Computed values

Compound, Space group, System, Functional, Result, lab value
cubic strontium titanate, -, "gap: HSE06, wavelength: 589, thickness: 500", r2SCAN with independent particles and HSE06's gap, polarization-dependent absorption edge shift 0.00 eV; absorption coefficient at 589 nm 0.00 per μm; photovoltaic efficiency limit for an absorber thickness of 500 nm 0.4 %; high-frequency dielectric constant ε∞ in the independent-particle approximation 4.96; Abbe number (νd) 18.4, electronic permittivity 6.2 (square of refractive index)
Ag₂InBS₄, "I4̄, No. 82", "gap: HSE06, wavelength: 248, thickness: 500", r2SCAN with independent particles and HSE06's gap, polarization-dependent absorption edge shift 0.12 eV; absorption coefficient at 248 nm 47.00 per μm; photovoltaic efficiency limit for an absorber thickness of 500 nm 10.9 %; high-frequency dielectric constant ε∞ in the independent-particle approximation 6.37, -
InTeS, "P2₁/c, No. 14", -, r2SCAN+rVV10 with independent particles and HSE06's gap, polarization-dependent absorption edge shift 0.55 eV; high-frequency dielectric constant ε∞ in the independent-particle approximation 10.68; photovoltaic efficiency limit for an absorber thickness of 500 nm 7.7 %; absorption coefficient at 589 nm 13.94 per μm, -
diindium pentatelluride, "C2/m, No. 12", "gap: own, wavelength: 589, thickness: 500", r2SCAN+rVV10 with independent particles and r2SCAN+rVV10's gap, polarization-dependent absorption edge shift 0.18 eV; absorption coefficient at 589 nm 48.92 per μm; photovoltaic efficiency limit for an absorber thickness of 500 nm 17.0 %; high-frequency dielectric constant ε∞ in the independent-particle approximation 13.96, -
tetragonal spinel lithium zinc niobate, -, "gap: own, wavelength: 589, thickness: 500", r2SCAN with independent particles and r2SCANh's gap, polarization-dependent absorption edge shift 0.02 eV; absorption coefficient at 589 nm 0.00 per μm; photovoltaic efficiency limit for an absorber thickness of 500 nm 0.0 %; high-frequency dielectric constant ε∞ in the independent-particle approximation 4.21; Abbe number (νd) 28.9, -
Hg₂GeO₄, "Pnma, No. 62", "gap: HSE06, wavelength: 589, thickness: 500", r2SCAN with independent particles and HSE06's gap, polarization-dependent absorption edge shift 0.18 eV; absorption coefficient at 589 nm 5.34 per μm; photovoltaic efficiency limit for an absorber thickness of 500 nm 21.0 %; high-frequency dielectric constant ε∞ in the independent-particle approximation 4.27, -
Cd₄BeSe₅, "I4̄, No. 82", -, r2SCAN with independent particles and G0W0's gap, polarization-dependent absorption edge shift 0.02 eV; high-frequency dielectric constant ε∞ in the independent-particle approximation 5.88; absorption coefficient at 589 nm 0.00 per μm, -
MgHgSe2, Pmn21, "gap: own, wavelength: 589, thickness: 500", r2SCAN with independent particles and HSEsol's gap, polarization-dependent absorption edge shift 0.23 eV; absorption coefficient at 589 nm 7.08 per μm; photovoltaic efficiency limit for an absorber thickness of 500 nm 29.1 %; high-frequency dielectric constant ε∞ in the independent-particle approximation 6.54, -